Calculated properties

SevenNet-0 (machine-learned potential) run on Mo4Ni in Fmmm finished: atomic volume = 15.0 Å3/atom